We ran DFT-HSE06 on Al_Hf in the Pt(111)/m-HfO2(010)/Pt(111) stack (in m-HfO2, 3.1 Å from the outermost atomic plane of the electrode at interface 1, coordinated by 7 O, 9.4×10¹³ cm⁻²) (remark: one site in one model; the defect moves or rebonds away from this site; run without spin; a hybrid's energy for a metal is a doubtful reference; not checked against measurements) and found that its formation energy at the Fermi level of the electrode, with fcc Al and hcp Hf as reservoirs is 2.14 eV.
When a V_O defect in a TiN(111)–orthorhombic Hf0.5Zr0.5O2–TiN(111) capacitor with 5.6×10¹⁴ cm⁻² of excess oxygen (1.5 angstrom from the electrode's outer atomic plane at interface no. 1, bonding partners 2 Hf and 3 Ti, 6.3×10¹³ per square centimetre) is calculated with DFT-HSE06 (remark: one site in one model; the defect moves or rebonds away from this site; run without spin; not checked against measurements), the formation energy at the Fermi energy of the electrode, using the O2 molecule as the chemical potential reference is 4.90 eV, the E_scav(O), this site → interstitial in the electrode interior (negative = exothermic) is 5.99 eV, the O scavenging energy, site to pre-existing electrode N vacancy (negative if favorable) is 0.46 eV and the interface segregation energy of O from this site, nearer interface (negative if favourable) is 0.51 eV.